Calculated properties

crystal & case & functional & remark & segregation energy from substitutional solution in the RuAl bulk (negative when the solute is bound) [eV] \\
\hline
Ni substituting for Ru at the Σ3 (112)[1-10] symmetric tilt grain boundary in CsCl-type RuAl & substituting for Ru 1.3 Å from the boundary plane, one solute atom per 0.87 nm² & r2SCAN meta-GGA & not checked against measurements; the host has moments that may be an artifact & 0.00 \\